Simulation summary

* S + Ir system (two neutral atoms in free space), lowest electronic state found, head-on collision, by centre-of-mass energy: scalar-relativistic CCSD(T) (remark: not checked against measurements) turning-point distance for a collision energy of 300 eV 0.825 Å, turning-point distance for a collision energy of 1000 eV 0.590 Å
* Ca + Br system (two neutral atoms in free space), lowest electronic state found, head-on collision, by centre-of-mass energy: scalar-relativistic r²SCAN (remark: not checked against measurements) turning-point distance for a collision energy of 1 eV 1.876 Å, turning-point distance for a collision energy of 3 eV 1.800 Å, turning-point distance for a collision energy of 10 eV 1.625 Å, turning-point distance for a collision energy of 30 eV 1.376 Å, turning-point distance for a collision energy of 100 eV 1.058 Å, turning-point distance for a collision energy of 300 eV 0.792 Å
* Mg + Sb system (two neutral atoms in free space), lowest electronic state found, head-on collision, by centre-of-mass energy: scalar-relativistic ωB97M-V (remark: not checked against measurements) turning-point distance for a collision energy of 1 eV 2.150 Å, turning-point distance for a collision energy of 3 eV 1.944 Å, turning-point distance for a collision energy of 10 eV 1.643 Å, turning-point distance for a collision energy of 30 eV 1.322 Å, turning-point distance for a collision energy of 100 eV 1.014 Å, turning-point distance for a collision energy of 300 eV 0.776 Å
* Ru + Tl system (two neutral atoms in free space), lowest electronic state found, head-on collision, by centre-of-mass energy: scalar-relativistic PBE0 (remark: not checked against measurements) turning-point distance for a collision energy of 300 eV 0.991 Å, turning-point distance for a collision energy of 1000 eV 0.746 Å, turning-point distance for a collision energy of 3000 eV 0.547 Å